First-principles data

compound & case & theory & remark & core-level Hf 4f7/2 binding-energy shift (relative to the substrate's own line) [eV] \\
\hline
amorphous HfO2 with 6.7 F per nm² & surface Hf atom (bonded to 5 O and F, and to N of the adsorbate; 3.3 Å below the adsorbate-free surface's top heavy atom) beside intact adsorbed pyridine, coverage 0.84 per nm² & PBEsol ΔSCF on r2SCAN+rVV10 geometries & its lab check passed, but had no case like this; one small patch, and a learned potential made the glass; the surface is metastable, as it has a lower form; less sure for a transition metal in a compound & 0.63 \\